harmonic transition-state theory on r2SCAN+rVV10//rev-vdW-DF2 gives the reaction Cu(P(CH3)3)(acac)* → Cu(P(CH3)3)* + acac* on Al-terminated θ-CuAl2(001) precovered with 2.7 CH3CH(CH2)CH3 per nm² (1.83 nm² cell, acac: acetylacetonate) (remark: the same calculation in rev-vdW-DF2 missed its lab check on clean surfaces' barriers; the surface itself rearranges; a bond is so stretched that an adsorbate may be little more than its pieces; the layer rearranges into a higher form than its reference, and a lower one may exist; an adsorbed state may be short-lived; it may split as it lands; the search may have missed a lower arrangement of the layer; no saddle, as the path falls straight to the products; may be too fast, as any rise to the separated fragments isn't counted) a log10 of the forward rate constant in s⁻¹ (200 °C) of 10.6, a log10 of the forward rate constant in s⁻¹ (300 °C) of 10.9 and a log10 of the forward rate constant in s⁻¹ (400 °C) of 11.1.
harmonic transition-state theory on r2SCAN+rVV10//rev-vdW-DF2 gives the reaction CCHCHCO* → CHCHC* + CO* on Ir(100) (remark: the same calculation in rev-vdW-DF2 missed its lab check on barriers) a log10 of the forward rate constant in s⁻¹ (200 °C) of 5.7, a log10 of the forward rate constant in s⁻¹ (300 °C) of 7.1, a log10 of the forward rate constant in s⁻¹ (400 °C) of 8.0 and a log10 of the backward rate constant in s⁻¹ (300 °C, per site at unit coverages) of -1.5.
harmonic transition-state theory on r2SCAN+rVV10//rev-vdW-DF2 predicts that cyclo[C(CH3)CH2CH2CH2CH]* splitting into cyclo[C(CH3)CH2CH2CHCH]* and H* on Si-terminated HfSi(210) (lattice axes b < c < a) (remark: the same calculation in rev-vdW-DF2 missed its lab check on barriers) has a log10 of the forward rate constant in s⁻¹ (200 °C) of 4.4, a log10 of the forward rate constant in s⁻¹ (300 °C) of 5.9, a log10 of the forward rate constant in s⁻¹ (400 °C) of 7.0, a log10 of the backward rate constant in s⁻¹ (300 °C, per site at unit coverages) of 9.4 and a log10 of the reaction probability per collision from the gas (300 °C) of -2.8.
harmonic transition-state theory on RPBE//rev-vdW-DF2 predicts that the dissociation of adsorbed Mo((CH3)3CN)2Cl2 into Mo((CH3)3CN)Cl2* plus (CH3)3CN* on molybdenum ((110) facet) preloaded with 14.3 Zn per square nanometre (1.75 nm² cell) (remark: an adsorbed state may be short-lived; the barrier may be far too high, as the top wasn't joined to the reactant; no saddle, as the path falls straight to the products; may be too fast, as any rise to the separated fragments isn't counted; the reactant is unbound in this method, so this means little) has a log10 of the forward rate constant in s⁻¹ (200 °C) of -1.0, a log10 of the forward rate constant in s⁻¹ (300 °C) of 1.3 and a log10 of the forward rate constant in s⁻¹ (400 °C) of 2.9.
harmonic transition-state theory on RPBE//rev-vdW-DF2 gives the reaction Al(iPr-amd)Cl* → AlCl* + iPr-amd* on Al-terminated Ni2Al3(10-11) (iPr-amd: N,N'-diisopropylacetamidinate) a log10 of the forward rate constant in s⁻¹ (200 °C) of 4.0, a log10 of the forward rate constant in s⁻¹ (300 °C) of 5.7, a log10 of the forward rate constant in s⁻¹ (400 °C) of 7.0 and a log10 of the backward rate constant in s⁻¹ (300 °C, per site at unit coverages) of -3.3.
harmonic transition-state theory on rev-vdW-DF2 gives the reaction Ni(iPr-amd)2* + H* → Ni(iPr-amd)* + HiPr-amd* on Ni/Si-terminated NiSi(111) precovered with 2.6 H per nm² (1.54 nm² cell, HiPr-amd: N,N'-diisopropylacetamidine, iPr-amd: N,N'-diisopropylacetamidinate) (remark: this method missed its lab check on clean surfaces' barriers; the layer rearranges into a higher form than its reference, and a lower one may exist; a lower path may have been missed; may be too fast, as any rise to the separated fragments isn't counted) a log10 of the forward rate constant in s⁻¹ (200 °C, per site at unit coverages) of 6.3, a log10 of the forward rate constant in s⁻¹ (300 °C, per site at unit coverages) of 7.5 and a log10 of the forward rate constant in s⁻¹ (400 °C, per site at unit coverages) of 8.3.
harmonic transition-state theory on rev-vdW-DF2 gives CH3N(CH3)NH* dissociation into N(CH3)2* and NH* on the Hf/N-terminated HfN(100) surface (remark: this method missed its lab check on barriers) a log10 of the forward rate constant in s⁻¹ (200 °C) of 6.0, a log10 of the forward rate constant in s⁻¹ (300 °C) of 7.4, a log10 of the forward rate constant in s⁻¹ (400 °C) of 8.3 and a log10 of the backward rate constant in s⁻¹ (300 °C, per site at unit coverages) of -4.5.
harmonic transition-state theory on rev-vdW-DF2 gives the reaction Ru(dmpd)2* + O* → Ru(dmpd)* + CH3C(CH2)CHC(CH3)CH2O* on Ru(0001) precovered with 5.0 O per nm² (1.59 nm² cell, dmpd: 2,4-dimethylpentadienyl) (remark: this method missed its lab check on clean surfaces' barriers; the barrier may be far too high, as the path may not begin at the reactant's lowest pose; the path may rise further; only an estimate, as no saddle converged; may be too fast, as any rise to the separated fragments isn't counted) a log10 of the forward rate constant in s⁻¹ (200 °C, per site at unit coverages) of 3.0, a log10 of the forward rate constant in s⁻¹ (300 °C, per site at unit coverages) of 5.0 and a log10 of the forward rate constant in s⁻¹ (400 °C, per site at unit coverages) of 6.5.
harmonic transition-state theory on r2SCAN+rVV10//rev-vdW-DF2 predicts that the reaction Ru(EtCp)* → Ru(cyclo[C(CH2CH2)CHCHCHCH])* + H* on Al/Ru-terminated RuAl(110) (remark: the same calculation in rev-vdW-DF2 missed its lab check on barriers; the slab's lower magnetic state isn't used) has a log10 of the forward rate constant in s⁻¹ (200 °C) of 6.9, a log10 of the forward rate constant in s⁻¹ (300 °C) of 7.8, a log10 of the forward rate constant in s⁻¹ (400 °C) of 8.5 and a log10 of the backward rate constant in s⁻¹ (300 °C, per site at unit coverages) of 6.0.
harmonic transition-state theory on rev-vdW-DF2 predicts that the reaction Si2H6* → 2 SiH3* on Rh(111) precovered with 1.3 hfac per nm² (1.57 nm² cell, hfac: hexafluoroacetylacetonate) (remark: this method missed its lab check on clean surfaces' barriers; it may split as it lands; the path may rise further; only an estimate, as no saddle converged; further bonds break past the saddle) has a log10 of the forward rate constant in s⁻¹ (200 °C) of 10.0, a log10 of the forward rate constant in s⁻¹ (300 °C) of 10.2 and a log10 of the forward rate constant in s⁻¹ (400 °C) of 10.4.
harmonic transition-state theory on rev-vdW-DF2 gives the elementary step MoO2Br2* → MoOBr2* + O* on the Si termination of tetragonal MoSi2(112) at 7.3 nm⁻² H precoverage (1.24 nm² cell) (remark: this method missed its lab check on clean surfaces' barriers; the surface itself rearranges; the layer rearranges into a higher form than its reference, and a lower one may exist; may be too fast, as any rise to the separated fragments isn't counted) a log10 of the forward rate constant in s⁻¹ (200 °C) of 6.1, a log10 of the forward rate constant in s⁻¹ (300 °C) of 7.3, a log10 of the forward rate constant in s⁻¹ (400 °C) of 8.2 and a log10 of the reaction probability per collision from the gas (300 °C, if the layer doesn't block it) of 0.0.
harmonic transition-state theory on RPBE//rev-vdW-DF2 predicts that the elementary step AlCl3* → AlCl2* + Cl* on NiAl(110) (Al/Ni termination, Ni precoverage 22.4 nm⁻²) (0.94 nm² cell) (remark: the surface itself rearranges; the program warned about an electronic state; the layer rearranges into a higher form than its reference, and a lower one may exist; may be too fast, as any rise to the separated fragments isn't counted) has a log10 of the forward rate constant in s⁻¹ (200 °C) of 5.3, a log10 of the forward rate constant in s⁻¹ (300 °C) of 6.6 and a log10 of the forward rate constant in s⁻¹ (400 °C) of 7.5.
harmonic transition-state theory on rev-vdW-DF2 predicts that the reaction Ni(CH2CHCH2)(Cp)* → Ni(CH2CHCH)(Cp)* + H* on Ni-terminated δ-Ni2Si(100) (axes b < a < c) precovered with 1.9 CH2CHCH2 per nm² (1.05 nm² cell) (remark: this method missed its lab check on clean surfaces' barriers; the layer rearranges into a higher form than its reference, and a lower one may exist; an adsorbate's ring lies on the surface, and has nearly left its metal; may be too fast, as any rise to the separated fragments isn't counted) has a log10 of the forward rate constant in s⁻¹ (200 °C) of 6.4, a log10 of the forward rate constant in s⁻¹ (300 °C) of 7.6 and a log10 of the forward rate constant in s⁻¹ (400 °C) of 8.4.
harmonic transition-state theory on r2SCAN+rVV10//rev-vdW-DF2 gives SiH3Cl* dissociating to SiH3* + Cl* on Co/Si-terminated CoSi(100) at 1.3 iPr-amd/nm² (1.56 nm² cell, iPr-amd: N,N'-diisopropylacetamidinate) (remark: the same calculation in rev-vdW-DF2 missed its lab check on clean surfaces' barriers; it may split as it lands; the barrier may be too high, as the path starts above the reactants' lowest state; the slab's lower magnetic state isn't used) a log10 of the forward rate constant in s⁻¹ (200 °C) of 6.7, a log10 of the forward rate constant in s⁻¹ (300 °C) of 7.7 and a log10 of the forward rate constant in s⁻¹ (400 °C) of 8.5.
harmonic transition-state theory on rev-vdW-DF2 gives the reaction Zr(cyclo[CCHCHCHCH])Cl3* → ZrCl3* + cyclo[CCHCHCHCH]* on Si-terminated ZrSi2(021) (axes c < a < b) (remark: this method missed its lab check on barriers; close to its periodic image, so may depend on the cell's size; DFT didn't follow the whole path) a log10 of the forward rate constant in s⁻¹ (200 °C) of 3.1, a log10 of the forward rate constant in s⁻¹ (300 °C) of 4.6, a log10 of the forward rate constant in s⁻¹ (400 °C) of 5.7 and a log10 of the backward rate constant in s⁻¹ (300 °C, per site at unit coverages) of 2.7.
harmonic transition-state theory on RPBE//rev-vdW-DF2 predicts that CF2C(O)CC(CF2)O* dissociating to CF2C(O)CC(CF)O* + F* on Al/Cu-terminated η2-CuAl(001) (b < c < a) (remark: the saddle has no imaginary mode on a rigid slab) has a log10 of the forward rate constant in s⁻¹ (200 °C) of 7.8, a log10 of the forward rate constant in s⁻¹ (300 °C) of 8.6, a log10 of the forward rate constant in s⁻¹ (400 °C) of 9.1 and a log10 of the backward rate constant in s⁻¹ (300 °C, per site at unit coverages) of -5.1.
harmonic transition-state theory on r2SCAN+rVV10//rev-vdW-DF2 predicts that Ta(CH3)3Cl2(ads) → Ta(CH2)(CH3)2Cl2(ads) + H(ads) on TaSi2(10-12) (Si termination, Ta precoverage 17.7 nm⁻²) (1.53 nm² cell) (remark: the same calculation in rev-vdW-DF2 missed its lab check on clean surfaces' barriers; the surface itself rearranges; it may split as it lands; the layer has a lower arrangement that the search missed; may be too fast, as any rise to the separated fragments isn't counted) has a log10 of the forward rate constant in s⁻¹ (200 °C) of 8.1, a log10 of the forward rate constant in s⁻¹ (300 °C) of 9.2 and a log10 of the forward rate constant in s⁻¹ (400 °C) of 10.0.
harmonic transition-state theory on optB88-vdW//rev-vdW-DF2 gives Co(CH2CHCH2)(CO)3(ads) → Co(CH2CHCH)(CO)3(ads) + H(ads) on CoSi2(111) (Si termination, Cl precoverage 8.1 nm⁻²) (1.49 nm² cell) (remark: the same calculation in rev-vdW-DF2 missed its lab check on clean surfaces' barriers; the surface itself rearranges; the barrier may be too high, as the path starts above the reactants' lowest state; the layer rearranges into a higher form than its reference, and a lower one may exist; may be too fast, as any rise to the separated fragments isn't counted) a log10 of the forward rate constant in s⁻¹ (200 °C) of -7.6, a log10 of the forward rate constant in s⁻¹ (300 °C) of -4.1 and a log10 of the forward rate constant in s⁻¹ (400 °C) of -1.7.
harmonic transition-state theory on optB88-vdW//rev-vdW-DF2 predicts that the reaction Pt(CH3)3(Cp)* + H* → Pt(CH3)3* + CpH* on Pt(111) (remark: the same calculation in rev-vdW-DF2 missed its lab check on barriers; only an estimate, as no saddle converged) has a log10 of the forward rate constant in s⁻¹ (200 °C, per site at unit coverages) of 6.6, a log10 of the forward rate constant in s⁻¹ (300 °C, per site at unit coverages) of 7.9, a log10 of the forward rate constant in s⁻¹ (400 °C, per site at unit coverages) of 8.8 and a log10 of the backward rate constant in s⁻¹ (300 °C, per site at unit coverages) of -10.2.